DFT results

formula	case	functional	remark	result
amorphous In-Ga-Zn oxide (In:Ga:Zn = 3:1:1)	O atom (bonded to 1 In, 1 Ga and 1 Zn; 2.53 Å from the defect) at an O vacancy (charge +2; the missing O was bonded to 1 In and 2 Ga; nearest metals Ga at 2.0 Å, In at 2.1 Å, Ga at 2.3 Å, Zn at 2.7 Å and In at 3.4 Å)	r2SCAN meta-GGA	such values missed their lab check; a learned potential made the glass; the sign means little, as η is near 1	C_Q (e²qQ/h) of ¹⁷O -3.62 MHz; asymmetry parameter of the nuclear quadrupole interaction 0.93
adlayer of TiCp on Al-terminated γ-TiAl(110)	slab cell with a surface area of 1.83 nm²	rev-vdW-DF2	not checked against measurements; at best metastable in rev-vdW-DF2; a forced packing, past saturation	integral formation energy per adsorbate at 4.9 nm⁻², Ti(s)/CH4(g)/H2(g) references 4.75 eV
clean (0001) surface of ruthenium	reaction HfCl4 → HfCl3* + Cl* at a full inhibitor layer of butanal (bound by butanal → C4H7O* + ½ H2; 3.8 per nm²), less one molecule per cell,, lateral cell area 1.57 nm², under 10 Pa of gas	transition-state theory on r2SCAN+rVV10	not checked against measurements; from a constrained structure, not a true saddle; the inhibitors move aside, over an unknown barrier; the product can fall back, so it assumes a further step that takes 1 s; with estimated vibrations	log10 of the net turnover frequency in s⁻¹ at 150 °C, neglecting competing reactions 1.9; log10 of the net turnover frequency in s⁻¹ at 250 °C, neglecting competing reactions 1.7; log10 of the net turnover frequency in s⁻¹ at 350 °C, neglecting competing reactions 1.5
a-In–Ga–Zn–O with cation ratio In:Ga:Zn = 2:1:2	O atom (bonded to 2 In, 1 Ga and 1 Zn; to 3 In and 1 Zn without the defect; 2.96 Å from the defect) at interstitial H (charge -1; as a hydroxyl; nearest metals Zn at 2.4 Å, Ga at 2.5 Å, Ga at 2.6 Å, In at 2.8 Å and Ga at 2.8 Å)	HSE06 on r2SCAN geometries	such values missed their lab check; a learned potential made the glass; the structure isn't a minimum in HSE06; it may ionize in a larger cell; metals trap two of the electrons, and in HSE06 such forms are almost never as stable as charge +1; includes a lasting rearrangement of the glass	C_Q (e²qQ/h) of ¹⁷O 2.66 MHz
O at a Σ = 19 (116)[1-10] symmetric tilt GB in body-centred cubic Mo	areal solute density 1/0.61 nm⁻²	r2SCAN meta-GGA	only its sign was checked against measurements	ΔW_sep per solute atom (Rice-Wang), as-cleaved solute site, negative for embrittlement -1.07 eV; change in the Griffith work of interfacial separation due to the solute (solute left at the site where cleavage finds it) -0.28 J/m^2
hydroxylated α-cristobalite SiO2(101) with 4.9 single silanols per nm²	reaction O-AlMe2* + H → O-AlMe* + CH4 (ligand's removal by a hydrogen atom; following O-H* + AlMe3 → O-AlMe2* + CH4; the grafted Al is bonded to one O and one OH of the surface), in-plane supercell area 1.63 nm²	transition-state theory on ωB97M-V//r2SCAN+rVV10	not checked against measurements	log10(rate/s⁻¹) per free site from the gas at 1 Torr, 100 °C -9.6; log10(rate/s⁻¹) per free site from the gas at 1 Torr, 200 °C -6.7; log10(rate/s⁻¹) per free site from the gas at 1 Torr, 300 °C -4.7; log10(rate/s⁻¹) per free site from the gas at 1 Torr, 400 °C -3.4
a-In–Ga–Zn–O with cation ratio In:Ga:Zn = 1:3:6	O atom (bonded to 1 Ga and 3 Zn; 2.24 Å from the defect) at an O vacancy holding two H (charge 0; as two H on metals; the missing O was bonded to 1 Ga and 3 Zn; nearest metals Ga at 1.9 Å, Zn at 2.0 Å, Zn at 2.0 Å, Zn at 2.3 Å and Ga at 3.4 Å)	r2SCAN meta-GGA	not checked against measurements; a learned potential made the glass; with the core hole its sign may differ	O 1s binding energy shift without final-state effects, relative to the O average in the defect-free film 0.17 eV; defect-induced initial-state shift in the O 1s binding energy of the same atom 0.08 eV
SiO(OH)⁻ formation by gas-phase elimination of atomic Cl from SiOCl(OH)⁻	-	ωB97M-V//ωB97X-D3(BJ)	not checked against measurements	ΔE of dissociation at 0 K 3.06 eV
HfO2:Ce (6.25 cat%) in the monoclinic P21/c phase	relaxed lattice parameters and positions (zero stress), one Hf30Ce2O64 SQS, no configurational averaging	HSE06 hybrid DFT	not checked against measurements	average high-frequency dielectric constant ε_∞ 4.33
a-HfO2 with an OH site density of 6.7 sites/nm²	tricarbonyl(trimethylenemethane)ruthenium adsorbed on a full inhibitor layer of aniline (bound by aniline + OH* → C6H6N* + H2O; 4.2 per nm²), less one molecule per cell,, in-plane cell area 1.19 nm²	transition-state theory on r2SCAN+rVV10	not checked against measurements; one patch of a glass that a learned potential made; with estimated vibrations	log10 of the molecular desorption rate constant in s⁻¹ at 150 °C 12.0
amorphous In-Ga-Zn oxide (In:Ga:Zn = 5:1:3)	O atom (bonded to 3 In at 2.06 to 2.18 Å), defect-free, quenched sample 3	r2SCAN with semicore states	such values missed their lab check; a learned potential made the glass	C_Q (e²qQ/h) of ¹⁷O 4.85 MHz
gaseous SnMe3(NHtBu)	-	PBE0-D3(BJ)	-	dipole moment of the molecule, μ 0.72 D; energy of the highest occupied molecular orbital -6.07 eV; theoretical HOMO–LUMO gap 5.68 eV; zero-point correction 644.8 kJ/mol; S°(298 K) 518 J/(mol K); strongest infrared absorption peak, harmonic wavenumber 777 cm^-1